[r2SCAN] Al₂CoMn₂B₂ (space group Cmmm, No. 65): net spin moment = 0.16 μB per atom
[HSEsol] Sc2CoSi2 (space group C2/m), Bi substituting for Si (next to 1 Co, 7 Sc and 1 Si), 12.5% Bi: density of electronic states g(E) within roughly 0.4 eV on either side of the Fermi level = 0.427 states/eV per atom
[LDA] AuNi₄Sc (space group F4̄3m, No. 216): density of electronic states g(E) within roughly 0.4 eV on either side of the Fermi level = 1.082 states/eV per atom
[r2SCAN] Cu₃Pt₄W (space group I4/mmm, No. 139), (100) surface plane, 9.7 Å thick film: work function = 5.13 eV